DFT results

Crystal & Case & Functional & Remark & Shortest axis of the pseudocubic unit cell [Å] & Intermediate pseudo-cubic cell parameter [Å] & Maximum pseudocubic lattice parameter [Å] \\
\hline
Hf₀.₅Zr₀.₅O₂ in the orthorhombic Pbcn structure & coherent with the (111) plane of the polar phase at +3% biaxial strain, in its own most stable orientation, one SQS supercell (Hf₁₆Zr₁₆O₆₄) & DFT (PBEsol) & not checked against measurements & 5.034 & 5.203 & 5.572 \\